α-aluminium oxide in R-3c, No. 167, Ga at the Al position neighboring N at the O position, charge +2, spin 1/2, about C1 symmetry, nucleus: Al with 5 O at 1.84 to 1.96 Å and 1 N at 2.10 Å, 2.1 Å from the atom with the most spin
functional: HSE06 hybrid DFT
remark: the isotropic part lacks core polarization
smallest-magnitude principal component of A(²⁷Al): -10.6 MHz
intermediate-magnitude principal value of the ²⁷Al hyperfine tensor: -17.5 MHz
largest-magnitude principal value of the ²⁷Al hyperfine tensor: -17.8 MHz

AlN (aluminium nitride), Ca at the Al position, charge 0, spin 1/2, about Cs symmetry, nucleus: Al with 4 N at 1.86 to 1.90 Å, 1.9 Å from the atom with the most spin, mean of 2 alike
functional: HSE06 hybrid DFT
remark: the isotropic part lacks core polarization
smallest-magnitude principal component of A(²⁷Al): -26.1 MHz
intermediate-magnitude principal value of the ²⁷Al hyperfine tensor: -28.2 MHz
largest-magnitude principal value of the ²⁷Al hyperfine tensor: -29.0 MHz